1. an adlayer of CH3O on Al/Cu-terminated η2-CuAl(001) (axes b < c < a), 1.23 nm² cell: optB88-vdW//rev-vdW-DF2 (remark: not checked against measurements; the surface itself rearranges) adsorbate formation energy, averaged over all adsorbates at 4.1/nm², with respect to CH4(g), H2O(g) and H2(g) -0.56 eV, adsorbate formation energy, averaged over all adsorbates at 5.7/nm², with respect to CH4(g), H2O(g) and H2(g) -0.51 eV
2. the aqueous cleavage of the Si-N bond of SiF3-NHSiF3 (a cluster model of silicon nitride) by HF2⁻, 3 further explicit waters, etchant at 1 mol/L, associative path: ωB97M-V/C-PCM//B3LYP-D4 (remark: this method missed its lab check; the change with temperature is unreliable; ωB97M-V's Si-N barriers are far below those from measured etch rates) decadic logarithm of the Eyring–Polanyi rate per bond in s⁻¹ at 80 °C with etchant at 1 mol dm⁻³ 7.2
3. HCHO adsorbed on Al-terminated NiAl(100): detailed balance with unit sticking on optB88-vdW//rev-vdW-DF2 (remark: the same calculation in rev-vdW-DF2 missed its lab check on binding energies) log₁₀ of the desorption rate coefficient in s⁻¹ at 200 °C -11.8, log₁₀ of the desorption rate coefficient in s⁻¹ at 300 °C -6.7, log₁₀ of the desorption rate coefficient in s⁻¹ at 400 °C -3.2
4. bare Pt(111), Cl atom (in Cl3MoO; bonded to Mo, and to Pt of the surface; one of 2 alike) of the adsorbed product of the step MoOCl4 → MoOCl3* + Cl*, coverage 0.94 per nm²: RPBE ΔSCF on r2SCAN+rVV10 geometries (remark: its lab check passed, but had no case like this; the program warned about the relaxation's electronic state; the product may have lower forms) Cl 2p3/2 core-level binding energy relative to E_F (calibrated against one experimental peak) 198.16 eV
5. H3PO4 attack on an Al(OH)F(H2O)-NHAl(OH)2(H2O) cluster representing AlN with Al–N bond rupture in aqueous medium, 3 additional explicit water molecules, 1 M etchant, pathway in which the metal first binds the incoming group: ωB97M-V/SMD//B3LYP-D4 (remark: this method missed its lab check; includes the metal's uptake of water; the metal may hold too few waters; forms with a further bridge, which can be much lower, were left out) ΔG(separated reactants → reactant complex) at 25 °C -25.6 kJ mol⁻¹, G(TS1) − G(separated reactants) for Al–O formation at 25 °C -16.0 kJ mol⁻¹, G(intermediate) − G(separated reactants) at 25 °C (bond intact, new non-aqua ligand on the metal) -73.5 kJ mol⁻¹, ΔG(separated reactants → product complex) at 25 °C -114.3 kJ mol⁻¹
6. α-cristobalite SiO2(101) with a single-silanol density of 4.9 nm⁻², reaction O-SiH2I* + H2O2 → O-SiHI(OH)* + H2O (oxidant's insertion; following O-H* + SiH2I2 → O-SiH2I* + HI; the grafted Si is bonded to one O of the surface), periodic cell with a 1.63 nm² cross section: r2SCAN+rVV10 (remark: not checked against measurements; other bonds change too) reaction energy from separated reactants to separated products -4.96 eV, reaction energy from isolated reactants to adsorbed products (before desorption) -5.71 eV, ΔE_des (gaseous product) 0.76 eV
7. Al3Ni2 in P-3m1, vacancy-assisted Be migration, substitutional on the Al site, paired with V_Al: RPBE on r2SCAN geometries (remark: not checked against measurements) solute–vacancy binding energy (positive = attractive) -0.07 eV
8. Cu3Sn (1 0 0) in Pmmn, D0a structure, axes b < c < a, 16.4 Å slab, relaxed in the 1×1 cell, cut between atomic planes 1.35 Å apart, with Cu and Sn outermost on one side and Cu on the other, on the side cut with Cu and Sn outermost, for the outermost Sn atom: DFT (r2SCAN) outward displacement from the ideal bulk position 0.10 angstrom, magnitude of the lateral shift from the unrelaxed bulk position 0.05 angstrom, QTAIM atomic charge 0.22 e, nearest Sn–Cu separation 2.655 angstrom